First-principles data

Task: estimate the a search for hops corrected in HSE06 (with a learned potential, which alone relaxed some or all structures) result for orthorhombic CuO3Sr2 (Immm).
Answer: HSE06 migration energy for three-dimensional vacancy-mediated O diffusion 2.21 eV

Q: What does HSE06 (on a learned potential's structures, which DFT didn't relax again where its forces were small, with any size correction from that potential's own relaxations, and in HSE06's lattice) give for monoclinic O9Ti3V2 (C2/c) (remark: here with no correction for the supercell's size)?
A: The HSE06 migration energy for three-dimensional vacancy-mediated O diffusion is 2.12 eV.

Q: What does a search for hops corrected in HSE06 (with a learned potential, which alone relaxed some or all structures) give for tetragonal O4PaY (I4_1/amd) (ion: O, by: vacancy, directions: 3) (remark: here with no correction for the supercell's size)?
A: The HSE06 migration energy for three-dimensional vacancy-mediated O diffusion is 0.37 eV.

Q: What does a search for hops corrected in HSE06 (with a learned potential, which alone relaxed some or all structures) give for LiNbO3-type NiO3Pb (ion: O, by: vacancy, directions: 3) (remark: here with no correction for the supercell's size)?
A: The HSE06 migration energy for three-dimensional vacancy-mediated O diffusion is 0.93 eV.

Q: What does a search for hops corrected in HSE06 (with a learned potential, which alone relaxed some or all structures) give for pyrochlore O7Ti2Y2 (Fd-3m) (ion: O, by: vacancy, directions: 3)?
A: The HSE06 migration energy for three-dimensional vacancy-mediated O diffusion is 0.20 eV.

Q: What does a search for hops corrected in HSE06 (with a learned potential, which alone relaxed some or all structures) give for BiPaO4 (I41/amd) (ion: O, by: vacancy, directions: 3)?
A: The HSE06 migration energy for three-dimensional vacancy-mediated O diffusion is 0.54 eV.

Q: What does a search for hops corrected in HSE06 (with a learned potential, which alone relaxed some or all structures) give for monoclinic Cu2O8Ti3 (C2/m) (remark: here with no correction for the supercell's size)?
A: The HSE06 migration energy for three-dimensional vacancy-mediated O diffusion is 1.92 eV.

Q: What does HSE06 (on a learned potential's structures, which DFT didn't relax again where its forces were small, with any size correction from that potential's own relaxations, and in HSE06's lattice) give for cubic pyrochlore Ca2O7Ta2 (ion: O, by: vacancy, directions: 3)?
A: The HSE06 migration energy for three-dimensional vacancy-mediated O diffusion is 3.02 eV.

Q: What does HSE06 (on a learned potential's structures, which DFT didn't relax again where its forces were small, with any size correction from that potential's own relaxations, and in HSE06's lattice) give for orthorhombic Al2O5V (Cmcm) (remark: here with no correction for the supercell's size)?
A: The HSE06 migration energy for three-dimensional vacancy-mediated O diffusion is 1.44 eV.

Q: What does a search for hops corrected in HSE06 (with a learned potential, which alone relaxed some or all structures) give for cubic Ge3O12Sr4Zr (Im-3m) (ion: O, by: vacancy, directions: 3)?
A: The HSE06 migration energy for three-dimensional vacancy-mediated O diffusion is 0.11 eV.

Task: estimate the a search for hops corrected in HSE06 (with a learned potential, which alone relaxed some or all structures) result for WO3 (I23) (ion: O, by: vacancy, directions: 3).
Answer: HSE06 migration energy for three-dimensional vacancy-mediated O diffusion 0.51 eV